## Rb₂CdSbH in P2₁/m, #11, Al incorporated on the Cd sublattice, substituted fraction x = 1/6
r2SCAN0 results
calculated largest Eg near the Fermi energy: 1.957 eV
calculated E_gap (HOMO-LUMO): 1.957 eV
total magnetization of the cell: 1 μB
largest local spin magnetic moment μ_spin: 0.048 μB

## ScZn₂BiO₆ in R3, #146
DD-PBE0 results
remark: doubtful
calculated largest Eg near the Fermi energy: 3.160 eV

## CdIn2O4 in I41/amd, Si substituting for O, 1 in 16
DFT (r2SCAN) results
remark: doubtful: the moment doesn't fit the electron count, so bands are partly filled on this k-mesh
calculated largest Eg near the Fermi energy: 0.846 eV
calculated E_gap (HOMO-LUMO): 0.000 eV

## Ba2VO4 in P21/c, Se substituting for O (site 3 of 4), 1 in 16
r2SCAN+rVV10 results
calculated largest Eg near the Fermi energy: 2.163 eV
calculated E_gap (HOMO-LUMO): 0.229 eV